Task: estimate the r2SCAN on r2SCAN+rVV10 geometries result for an S atom (in a molecule with no bond to the surface; bonded to 3 O and C) of intact adsorbed MeSO3H on (101) face of alpha-cristobalite SiO₂ with 2.4 O-bound trimethylsilyl groups and 2.4 OH groups per square nanometre (coverage 0.61 per nm²) (remark: one of several forms of this termination).
Answer: Bader effective charge of sulfur in the ground state 3.19 e, Bader charge of S with the core hole (hole charge included) 2.36 e and Bader electrons gained by the adsorbate upon core-hole creation (overestimates the charge transfer) 0.09